GGA-PBEsol predicts that zinc-blende Si0.5Ge0.5(110) (3.9-Å-thick slab passivated with hydrogen) has an EA of 2.87 eV.
r²SCAN gives ordered Hf0.6Zr0.4N [#166] an enthalpy of formation of -1.91 eV atom⁻¹.
GGA-PBE gives substitutional Zn on the Ga site (Zn_Ga) in A15 vanadium-gallium (1 out of 8) an a of 4.784 Å, a mean dopant–neighbour distance over the 12 closest atoms of 2.687 Å and a per-atom volume change ΔV/V_0 of -0.144 %.
r²SCAN predicts that substitutional Bi on the Nb site (Bi_Nb) in NbHfCN [#160] (1 out of 7) (remark: doubtful: it includes the strain energy of another functional's geometry) has a ΔE_sub of 6.07 eV.
DFT-LDA predicts that a neutral Al-on-In antisite (site 3 of 4) in In4GaAlAs6 [P1] (24-atom cell) has an average displacement of first-nearest-neighbor atoms away from the defect site of -0.114 Å and a displacement d_max of the most displaced host atom of 0.126 Å.
PBE+D3(BJ) gives a neutral Ga-on-S antisite (Ga_S) (site 2 of 4) in Ga9In3Te2SeS9 [#157] (simulation box of 24 atoms) (remark: doubtful: the moment doesn't fit the electron count, so bands are partly filled on this k-mesh) a calculated maximum bandgap in the neighbourhood of the Fermi energy of 0.349 eV and a calculated energy gap between occupied and unoccupied states of 0.000 eV.
MACE-MPA-0 (machine-learned potential) predicts that the (100) surface of HfTiO4 [P21] (4.9 Å film) has a γ_surf of 1.00 J/m2.
MACE-MPA-0 (machine-learned potential) gives TiO2 (titanium dioxide) [#139] an enthalpy of formation of -3.18 eV atom⁻¹. In the lab, TiO2 (phase not stated) shows a formation enthalpy of -3.264 eV/atom (298 K).